Computed values

Mn3 Sn2 Ti3 (space group #187) by SCAN (remark: doubtful: it includes the strain energy of another functional's geometry) => E$_{f}$ -0.2 eV/atom
C2 Na2 Pd1 (space group #164) by PBE => volume 18 Å³/atom
Ba2 Ca1 Cl6 (space group #139) by PBEsol => CBM effective mass 0.42 mₑ
Co1 Ge1 Ni1 Si1 (space group #25) by AM05 => volume 12 Å³/atom
ordered W$_{0.5}$Mo$_{0.5}$Te$_{2}$ (space group #187) by rVV10 => single-crystal elastic constant C33 50.45 GPa, single-crystal elastic constant C44 16.80 GPa, Poisson's ratio (Hill) 0.221
C1 Ge1 O4 (space group #216) by MS2 => CBM effective mass 0.51 mₑ
ordered Si$_{0.5}$Ge$_{0.5}$ (space group #166), -1% biaxial strain parallel to (0001) by PBEsol => perpendicular strain ε$_{⊥}$ along the (0001) normal 0.433 %
Co1 Fe3 Ni2 (space group #12), +2% biaxial strain parallel to (001) by SevenNet-0 (machine-learned potential) => ΔE vs. the undeformed cell 4.670 meV/atom, average in-plane stress (tensile positive) 3.215 GPa
ZrVSi2 (space group P21/m) by LDA => calculated electronic band gap 0.0 eV
ordered In$_{0.5}$Ga$_{0.5}$Te (space group #140) by PBEsol => lowest optical-branch frequency at the BZ center (negative for an imaginary mode) -41.82 1/cm
Br1 Mg1 N1 Zn1 (space group #160) by PBE+D3(BJ) => CBM effective mass 0.15 mₑ
Bi1 O10 P4 Ta1 (space group #7) by r2SCAN => E$_{f}$ -1.8 eV/atom
ordered GaSb$_{0.75}$As$_{0.25}$ (space group #156) by PET-MAD-S 1.6 (machine-learned potential) => E$_{f}$ -0.3 eV/atom
Ba2 Hf7 Se16 (space group #148) by r2SCAN => calculated minimum direct energy gap 1.681 eV
ordered Sc$_{0.5}$Al$_{0.5}$N (space group #156), -3% biaxial strain parallel to (0001) by r2SCAN => ΔE vs. the undeformed cell 19.08 meV/atom, average in-plane stress (tensile positive) -8.650 GPa
1T-SnSSe by rev-vdW-DF2 => E$_{f}$ -0.4 eV/atom
Mg2ZrGeO6 (space group R3) by MACE-MPA-0 (machine-learned potential) (remark: without LO-TO splitting) => top zone-centre optical mode 657 1/cm
Ba2 Cu3 Lu1 O6 (space group #123), -0.8% biaxial strain parallel to (001) by PBEsol (remark: doubtful: the average over energy may be far from the value at the Fermi level itself, and can even change the other way) => DOS near E$_{F}$ (about ±0.4 eV) 0.360 states/eV per atom
ordered Hf$_{0.75}$Zr$_{0.25}$S$_{1.25}$Se$_{0.75}$ (space group #6), +4.5% strain along [100], no Poisson relaxation by PBE+D3(BJ) => average nearest-neighbour interatomic distance 2.580 Å, shortest Zr nearest-neighbour distance 2.558 Å, longest Zr–X distance (X = first-shell neighbor) 2.737 Å
C4 Ta1 Ti4 W3 (space group #8), +1% biaxial strain parallel to (001) by r2SCAN => DOS near E$_{F}$ (about ±0.4 eV) 0.608 states/eV per atom, ΔE vs. the undeformed cell 2.510 meV/atom, average in-plane stress (tensile positive) 3.180 GPa
ordered GaTe$_{0.5}$Se$_{0.5}$ (space group #187), uniaxially strained by -2% along [11$\bar{2}$0] by PBE+D3(BJ) => ΔE vs. the undeformed cell 2.809 meV/atom, longitudinal stress in uniaxial tension (+) or compression (−) -1.577 GPa
Al2 C3 Zr5 (space group #166) by PET-OMAD-S (machine-learned potential) => compression modulus 124 GPa
ZrS2, sheet, +2.4% uniaxial strain in its plane, at right angles to a shortest lattice vector by HSE06@PBE => calculated electronic band gap 2.1 eV
Cd1 Te1 (space group #139) by PBE => calculated electronic band gap 0.0 eV [observed: Cd1 Te1 (phase not stated): band gap = 1.44 eV (300 K, direct; zincblende and wurtzite not distinguished)]
Ge1 Si5 (space group #156) by PBE0@PBE => calculated minimum direct energy gap 2.620 eV
Li2SbBiO6 (space group R3) by AM05 (remark: doubtful: it includes the strain energy of another functional's geometry) => E$_{f}$ -1.4 eV/atom
Hf1 N4 Si2 (space group #160), (11$\bar{2}$0) plane strained biaxially by -3%, remaining dimensions unchanged by PBEsol => calculated minimum direct energy gap 2.283 eV
ordered Sn$_{0.25}$Si$_{0.75}$ (space group #115) by GFN1-xTB (tight binding) (remark: without LO-TO splitting) => top zone-centre optical mode 454 1/cm
ordered K$_{0.5}$Li$_{0.5}$NbO$_{3}$ (space group #146) by PBEsol => CBM effective mass 1.11 mₑ
Ba2AlNbO6 (space group P4/mmm) by PBEsol => density 6.424 g/cm^3, average nearest-neighbour interatomic distance 2.125 Å, lattice constant a 3.993 Å, c lattice constant 7.952 Å, ⟨d⟩ from the Al site to its 6 NNs 2.002 Å
Cr2 Ge6 Ti1 (space group #21), -4.5% biaxial strain parallel to (001) by r2SCAN => magnetic moment 0.4 μ_B/atom
PdPt3O3Te (space group Pm) by r2SCAN => volume 16 Å³/atom